Calculated properties

1. C20H16F8I4O4 (P-1, No. 2): r2SCAN+rVV10 electron effective mass at 7° from the normal to the ac plane 3.0 m_0, m_e* (13° from [001]) 3.8 m_0, electron effective mass in a direction tilted 25 degrees from the a axis 36 m_0